Simulation summary

Within r²SCAN, a (130)-oriented surface of CrB-type vanadium monoboride is found to have a workfunction of 4.69 eV. Within r²SCAN, the (118) surface of SrZnBi2 (I4/mmm) is found to have a workfunction of 3.48 eV. In the lab, VO2 (P21/c) shows a work function of 4.81 eV. Within r²SCAN, a (100)-oriented surface of B-phase vanadium dioxide is found to have a workfunction of 5.22 eV. Within r²SCAN, the (113) surface of YPd5As (P4/mmm) is found to have a workfunction of 4.48 eV. Within r²SCAN, a (10-12)-oriented surface of hexagonal MnPtGa (P6_3/mmc) is found to have a workfunction of 4.52 eV. A (150)-oriented surface of Zr3SnC (Cmcm) was studied in r²SCAN, where its workfunction equals 3.51 eV. Within r²SCAN, a (11-20)-oriented surface of Zr2Fe3Ge (P6_3/mmc) is found to have a workfunction of 4.03 eV. A (111)-oriented surface of YCoGa2 (Cmmm) was studied in r2SCAN+rVV10, where its workfunction equals 3.88 eV. A (001)-oriented surface of BaRh2B2 (I4/mmm) was studied in r²SCAN, where its workfunction equals 2.10 eV. Within r2SCAN+rVV10, a (100)-oriented surface of Hg5Pb (Pmmn) is found to have a workfunction of 4.18 eV. Within r²SCAN, the (100) surface of Gd3BiO3 (C2/m) is found to have a workfunction of 2.26 eV. Within GGA-PBEsol, a (210)-oriented surface of V3Zn (Pm-3n) is found to have a workfunction of 4.31 eV.